DFT results

Calculations on the reaction RuO(Cp)* → Ru(Cp)* + O* on Ru(0001) with rev-vdW-DF2 (remark: this method puts whole depositions too far uphill) yield a reaction energy at infinite separation of the adsorbed species of -0.66 eV.
With r²SCAN with half a core hole, we obtain for an O atom (neighbours Zn at 1.99 Å (which has 4 O), Zn at 2.00 Å (4 O), Ga at 2.06 Å (5 O), In at 2.25 Å (5 O); 2.3 Å from the defect) at an O vacancy (charge +2; the missing O was bonded to 1 In, 1 Ga and 2 Zn; nearest metals Zn at 1.8 Å, Zn at 1.8 Å, Ga at 2.7 Å, In at 3.0 Å and Zn at 3.0 Å) in melt-quenched amorphous InGaZnO4 (quench rate 3 K/ps) (spectrum broadened by 1 eV, photon energies calibrated using the experimental ZnO peak) (remark: such values missed their lab check; a learned potential made the glass; includes a lasting rearrangement of the glass) an O K-edge absorption onset at a cross section of 0.25 Mb of 531.61 eV, a centre of gravity of the oxygen K-edge X-ray absorption spectrum over 528–548 eV of 538.59 eV, an oxygen K-edge absorption peak energy (1st of 4 peaks) of 533.9 eV, a position of the 2nd of 4 oxygen K-edge absorption peaks of 536.5 eV, an O K-edge XANES peak position (peak 3 of 4) of 540.3 eV and a 4th peak energy in O K-XANES (of 4 peaks) of 547.3 eV.
Calculations on the Sn_Si–Mg_Si complex in quartz (SiO2) [P3221, trigonal] (net magnetization 0 μB (q = 0), 1 μB (q = -1)) with hybrid DFT (HSE06) (remark: it has rearranged away from the named sites) yield a generalized coordinate change ΔQ, charge states 0/-1 of 11.92 amu^½ Å and a max. atomic displacement, 0/-1 of 0.97 Å.
With r²SCAN ΔSCF on r²SCAN+rVV10 geometries, we obtain for a C atom (in C6H17HfN2O; bonded to 2 H, N and C; one of 2 alike) of the adsorbed product of the step O-Hf(NEtMe)3* + H2O → O-Hf(NEtMe)2(OH)* + HNEtMe (earlier: Hf(NEtMe)4 binds at O-H and loses NEtMe as HNEtMe) on hydroxylated monoclinic HfO2(001), with 7.6 bridging OH per nm² (coverage 0.95 per nm²) (remark: not checked against measurements; the product may have lower forms) a C 1s BE shift from C with 2 H, N and C as bonded neighbors in TEMAH vapor of -0.49 eV, an initial-state part of the C 1s shift (relative to C bonded to 2 H, N and C in gaseous Hf(NEtMe)4) of 0.38 eV and a final-state (screening) part of the C 1s shift (relative to C bonded to 2 H, N and C in gaseous Hf(NEtMe)4) of -0.87 eV.
With DFT (r2SCAN), we obtain for Si [Fd-3m, cubic] (compressive loading in the [100] direction, uniaxial stress state) a relative volume change at 12% compressive strain of -4.8 %, a relative volume change at 14% compressive strain of -5.5 %, a relative volume change at 16% compressive strain of -6.2 %, a relative volume change at 18% compressive strain of -6.9 %, a relative volume change at 20% compressive strain of -7.7 % and a relative volume change at 22% compressive strain of -8.6 %.
With r²SCAN-D4//ωB97X-D3(BJ), we obtain for the gas-phase dissociative ionization e⁻ + LaCl2(NHMe) → LaCl2 + NHMe⁺ (rearranged) + 2 e⁻ (remark: not checked against measurements) a thermochemical threshold Eth(0 K) of 9.89 eV.
Calculations on Mo(321): SiH2OC(CH3)(CHC(CH3)(O))* -> SiHOC(CH3)(CHC(CH3)(O))* + H* with RPBE//rev-vdW-DF2 yield an ETS − EIS, with the adsorbed reactant as initial state of 0.14 eV.
Calculations on Cu self-diffusion along the Σ11 (113)[1-10] symmetric tilt grain boundary in fcc Cu with DFT (r2SCAN) (remark: this method missed its lab check) yield a Q ∥ [1-10] (incl. any defect formation) of 1.27 eV, a Q ∥ [33-2] (incl. any defect formation) of 1.74 eV and an activation energy in the easiest direction minus the bulk value of -0.69 eV.
With r²SCAN on r²SCAN+rVV10 geometries, we obtain for a Cl atom (bonded to P; one of 3 alike) of intact adsorbed PCl3 on clean NiAl(110) surface (adsorbate coverage of 1.08 per nm²) (remark: at best metastable, as a reacted form is lower) a ground-state q_Bader(Cl) of -0.53 e, a Q_Bader of Cl (final state, incl. core-hole charge) of 0.01 e, an increase in the adsorbate's Bader electron population with the core hole (an overestimate of the charge transfer) of 0.73 and a difference between the highest and lowest initial-state Cl 2p3/2 shifts of like atoms of 0.05 eV.